Computed values

| Formula | System | Functional | Remark | Result |
|---|---|---|---|---|
| OH-terminated amorphous HfO₂ (6.7 OH nm⁻²) | reaction C4H11O3Si* + H* → Si(nBu)(OH)3 at a full inhibitor layer of butyltrihydroxysilane (bound by Si(nBu)(OH)3 + OH* → SiC4H11O3* + H2O; 4.2 per nm²), in-plane cell area 1.19 nm² | optB88-vdW//r²SCAN+rVV10 | r2SCAN+rVV10 missed its lab check on layers' densities and losses; one patch of a glass that a learned potential made; the reference surface relaxed to a lower form | activation barrier 0.81 eV; reaction energy (to the adsorbed products) 0.22 eV; reaction energy (to the separated products) 2.51 eV; desorption energy of the gaseous product 2.28 eV |
| TiN (100), bare | reaction RuCpEt(CO)2 → Ru(C5H5)Et(CO)* + CO* (RuCpEt(CO)2 = dicarbonyl(cyclopentadienyl)(ethyl)ruthenium) at a full inhibitor layer of acetylacetone (enol) (bound by Hacac → C5H7O2* + ½ H2; 3.4 per nm²), less one molecule per cell,, in-plane cell area 1.78 nm² | r²SCAN+rVV10 | not checked against measurements; an unconfirmed saddle; its electronic state is in doubt | activation barrier (from the adsorbed state) 1.97 eV |
| a-SiO₂ with 4.1 F/nm² | reaction RuCp2 → Ru(C5H5)* + C5H5* (opening one of the surface's Si-O bonds; RuCp2 = bis(cyclopentadienyl)ruthenium), in-plane cell area 1.45 nm² | r²SCAN+rVV10 | this method missed its lab check on barriers; one patch of a glass that a learned potential made; the slab has a lower form | activation barrier (from the adsorbed state) 3.41 eV; transition-state energy (relative to the separated reactants) 2.79 eV |
| OH-covered wurtzite CoO(0001) (5.7 bridging OH/nm²) as a model for the native oxide on Co | reaction HfCp(NMe2)3 → Hf(C5H5)(NMe2)2* + NMe2* (HfCp(NMe2)3 = (cyclopentadienyl)tris(dimethylamido)hafnium), in-plane cell area 1.40 nm² | optB88-vdW//r²SCAN+rVV10 | r2SCAN+rVV10 missed its lab check on barriers; a lower path may exist; includes a rearrangement of the surface; this method nearly closes the oxide's gap | activation barrier (from the adsorbed state) 0.26 eV |
| Si(100)-(2×1), with one H on each dimer atom, carrying the product of Mo(cht)(CO)3 → Mo(cht)(CO)2* + CO | reaction Mo(cht)(CO)2* + H2 → MoH(CO)2(cht·H)* (and then MoC9H10O2 leaves to the gas), in-plane cell area 1.18 nm² | rev-vdW-DF2//r²SCAN+rVV10 | not checked against measurements | activation barrier (from the adsorbed state) 1.14 eV; transition-state energy (relative to the separated reactants) 1.08 eV; reaction energy (from the separated reactants to the adsorbed products) 0.50 eV; reaction energy (from the separated reactants to the separated products) 1.01 eV; desorption energy of the gaseous product 0.50 eV |
| Mo (110), bare | reaction C2H5S* → C2H5* + S* at a full inhibitor layer of diethyl disulfide (bound by Et2S2 → 2 C2H5S*; 2.6 per nm²), in-plane cell area 1.54 nm² | r²SCAN+rVV10 | this method missed its lab check on layers' densities and losses | activation barrier 0.51 eV |
| a-Al₂O₃ with 7.2 F/nm² | reaction F* + Hf(NEtMe)4 → NEtMe* + HfF(NEtMe)3 (Hf(NEtMe)4 = tetrakis(ethylmethylamido)hafnium), in-plane cell area 2.22 nm² | rev-vdW-DF2//r²SCAN+rVV10 | r2SCAN+rVV10 missed its lab check on barriers; a lower path may exist; includes a rearrangement of the surface; one patch of a glass that a learned potential made; the saddle may be that of another motion; the slab has a lower form | activation barrier (from the adsorbed state) 2.54 eV |
| bare C54-phase TiSi₂(001) | reaction HfCl4 → HfCl3* + Cl* at a full inhibitor layer of pyridine (bound by pyridine → C5H4N* + H*; 3.8 per nm²), less one molecule per cell,, in-plane cell area 1.57 nm² | rev-vdW-DF2//r²SCAN+rVV10 | not checked against measurements; a higher saddle may lie on the way; the slab has a lower form | activation barrier (from the adsorbed state) 1.67 eV |
| Cu (111), bare | reaction Mn(iPr-amd)2 → C16H33MnN4* + H* (by C-H scission; Mn(iPr-amd)2 = bis(N,N'-diisopropylacetamidinato)manganese), in-plane cell area 1.48 nm² | r²SCAN+rVV10 | this method missed its lab check on barriers; crowded by its periodic images; the adsorbed molecule has a nearly broken bond | activation barrier (from the adsorbed state) 1.03 eV |
| Ru(0001) + (2×2)-O_hcp at θ = 1/4 | reaction HfCp(NMe2)3 → Hf(NMe2)3* + C5H5* (HfCp(NMe2)3 = (cyclopentadienyl)tris(dimethylamido)hafnium), in-plane cell area 1.01 nm² | rev-vdW-DF2//r²SCAN+rVV10 | r2SCAN+rVV10 missed its lab check on barriers; crowded by its periodic images; from a constrained structure, not a true saddle; the adsorbed molecule has a nearly broken bond | activation barrier (from the adsorbed state) 0.71 eV |
| amorphous Si2N2O with 1.7 NH2, 3.4 OH and 3.4 NH per nm² | reaction Ru(PhEt)(Et-chd) → Ru(PhEt)* + Et-chd (Ru(PhEt)(Et-chd) = (1-ethyl-1,4-cyclohexadiene)(ethylbenzene)ruthenium), 1.18 nm² cell | r²SCAN+rVV10 | this method missed its lab check on barriers; a lower path may exist; from a constrained structure, not a true saddle; its edge-sharing tetrahedra may be unusually reactive; one patch of a glass that a learned potential made; the slab has a lower form | activation barrier (from the adsorbed state) 2.65 eV; transition-state energy (relative to the separated reactants) 1.67 eV |
| β-Si3N4(0001) with 6.0 OH and 6.0 NH per nm², carrying the product of O-H* + Ru(cymene)(chd) → O-Ru(cymene)(chd·H)* | reaction Ru(cymene)(chd·H)* + H2 → RuH(cymene)(chd·H)* + H* (with that H on an atom that held the fragment), in-plane cell area 1.50 nm² | HSE06-D3(BJ)//r²SCAN+rVV10 | not checked against measurements; a lower path may exist; the slab has a lower form | activation barrier (from the adsorbed state) 1.17 eV; transition-state energy (relative to the separated reactants) 1.05 eV |
| O-Ru(C₅H₅)(CO)₂*-bearing amorphous Ta₂O₅ (4.7 OH per nm²) from O-H* + Ru(C5H5)(C2H5)(CO)2 → O-Ru(C₅H₅)(CO)₂* + C₂H₆ | reaction Ru(C5H5)(CO)2* + H2 → RuH(C5H5)(CO)2* + H* (with that H on an atom that held the fragment, and then RuC7H6O2 leaves to the gas), in-plane cell area 1.27 nm² | r²SCAN+rVV10 | not checked against measurements; one patch of a glass that a learned potential made; the slab has a lower form | activation barrier (from the adsorbed state) 1.29 eV; transition-state energy (relative to the separated reactants) 1.21 eV; reaction energy (from the separated reactants to the adsorbed products) -0.53 eV; reaction energy (from the separated reactants to the separated products) 0.49 eV; desorption energy of the gaseous product 1.03 eV |
| Si₀.₅Ge₀.₅(100) with OH on the Si end and H on the Ge end of each dimer, placed on alternate sides of the row | reaction MoF6 → MoF6* (in which the surface's Si-Ge bond parts), in-plane cell area 1.22 nm² | r²SCAN+rVV10 | this method missed its lab check on barriers; a spin crossing wasn't calculated; an electron probably moves on adsorption; its electronic state is in doubt; one random arrangement of the alloy; the path was followed in a higher electronic state | activation barrier (from the adsorbed state) 0.60 eV |
| amorphous WO3 with 4.1 OH per nm² (a model of tungsten's native oxide), carrying the product of O-H* + RuCpEt(CO)2 → O-Ru(C5H5)(CO)2* + C2H6 | reaction Ru(C5H5)(CO)2* + H2 → RuH(C5H5)(CO)2* + H* (with that H on an atom that held the fragment, and then RuC7H6O2 leaves to the gas), 1.46 nm² cell | rev-vdW-DF2//r²SCAN+rVV10 | not checked against measurements; one patch of a glass that a learned potential made; the precursor's own reaction is doubtful | activation barrier (from the adsorbed state) 1.16 eV; transition-state energy (relative to the separated reactants) 1.06 eV; reaction energy (from the separated reactants to the adsorbed products, with the surface annealed) -0.18 eV; reaction energy (from the separated reactants to the separated products, with the surface annealed) 0.59 eV; desorption energy of the gaseous product 0.77 eV |
| W(110), with half a layer of O in threefold hollows (2×1) | reaction Ru(EtCp)2 → Ru(EtCp)* + EtCp* (Ru(EtCp)2 = bis(ethylcyclopentadienyl)ruthenium), 1.13 nm² cell | optB88-vdW//r²SCAN+rVV10 | r2SCAN+rVV10 missed its lab check on barriers; the saddle covers only part of the step | activation barrier (from the adsorbed state) 1.24 eV; transition-state energy (relative to the separated reactants) 0.17 eV |